* Fe$_3$Al (P6$_3$/mmc), (10-10) surface, film thickness 8.8 Å: DFT (PBEsol) magnetic moment per atom 1.5 μ_B/atom
* ordered InP$_{0.4}$As$_{0.6}$ (C2), (100) surface, film thickness 14.2 Å: PET-MAD-S 1.6 (machine-learned potential) specific surface energy 0.9 J/m²
* Mg6TeSe5 (C2/m): HSE06 hybrid DFT bulk modulus B$_0$ 63 GPa
* MgTaNi2 (P4/mmm), (110) surface, 6.5 Å film: r2SCAN meta-GGA nearest-neighbor distance averaged over all atoms 2.526 angstrom, film thickness (nucleus to nucleus) 4.337 angstrom, shortest interatomic distance 2.391 angstrom
* Ba$_2$MnO$_3$ (C2/c), lanthanum substituting for barium (site 2 of 2), 1-in-8 replacement: r2SCAN meta-GGA (remark: not the ground state) substitutional energy -0.3 eV
* Mg$_3$Cd$_2$ZnS$_6$ (P3m1), aluminum substituting for zinc, 1-in-4 replacement: DD-RSH-CAM calculated max. energy gap near E$_F$ 2.837 eV, calculated gap between the highest occupied and lowest unoccupied levels 0.000 eV
* YbSn$_3$, (111) film, roughly 11 angstroms thick: HSE06 hybrid DFT density of states within about 0.2 eV of the Fermi energy 0.334 states/eV per atom
* Sc$_3$Cu$_4$Si$_2$ (P-62m), (10-10) surface, film thickness 21.9 Å: WC vacuum work function 3.1 eV